First-principles data

* hexagonal gallium(III) nitride, point defect Si_N, charge -1: r2SCAN Si self-force constant along the softest principal axis 23.2 eV/Å², on-site force constant of Si along the intermediate principal axis 23.2 eV/Å², on-site spring constant k_max of silicon in the direction of greatest stiffness 23.8 eV/Å²